PBEsol on HSE06 geometries predicts that a C–Ta defect pair (C_O–Ta_Hf) in m-hafnium oxide (charge +2, spin 1/2, on the O site with 3 Hf at a mean 2.08 Å, about C1 symmetry, nucleus: Ta with 6 O at 1.98 to 2.19 Å and 1 C at 2.05 Å, part of the defect, 2.05 Å from the atom with the most spin) (remark: transition-metal guests' couplings missed their lab check; much of the isotropic part may be the PAW potential's error; the PAW potential made test molecules' isotropic parts too large; the orbital term is left out, and may be large; the isotropic part lacks core polarization) has an isotropic ¹⁸¹Ta hyperfine coupling a of 6.59 MHz.